Simulation summary

[r2SCAN+rVV10] TlBi₂O₄Br (P4/nmm): volume = 17.5 Å³/atom
[r2SCAN+U] NiMo₂O₇ (C2): largest atomic moment = 1.71 μB, magnetisation = 0.00 T, lead of parallel spins over the best other order = -3 meV per magnetic atom
[HSE06 hybrid DFT] Hg₄OF₂ (Fdd2): computed band gap = 1.79 eV
[r2SCAN+rVV10] Hg₃O₂Cl₂ (I2₁3): net moment = 0.00 μB/atom
[G₀W₀@HSE06] CsAu₂As (Imma), start: HSE06: least direct gap by G0W0 from HSE06 = 2.43 eV, excess of the least direct gap over the band gap by G0W0 from HSE06 = 0.18 eV
[r2SCAN meta-GGA] BaTe2O6 (Cmcm): density = 6.12 g/cm³, energy above competing phases = -21 meV/atom, cohesive energy = 4.30 eV/atom
[r2SCAN meta-GGA] Y₄Bi₂F (I4/mmm) (remark: the magnetic order is undecided): net moment = 0.09 μB/atom
[r2SCAN meta-GGA] Ni₂SnSi (Pmmn): density = 7.51 g/cm³, energy above competing phases = 99 meV/atom, cohesive energy = 4.61 eV/atom, states at Fermi level = 0.41 per eV per atom
[r2SCAN meta-GGA] Na₅Ru₂P₂ (I4/mmm): shear modulus = 17 GPa, Young's modulus = 42 GPa
[r2SCAN+D4] SbSBrCl6 (Fmm2): volume = 29.9 Å³/atom
[r2SCAN0] α-cristobalite aluminum phosphate: energy of formation = -2.94 eV/atom; vs experiment: AlPO4 (phase not stated): formation enthalpy = -1733 kJ/mol (298 K)
[r2SCAN+rVV10] rubidium lead trichloride (RbPbCl₃) (Pnma): volume = 29.6 Å³/atom